ScMn2P2 [I4/mmm] by optB88-vdW → calculated band gap 0.00 eV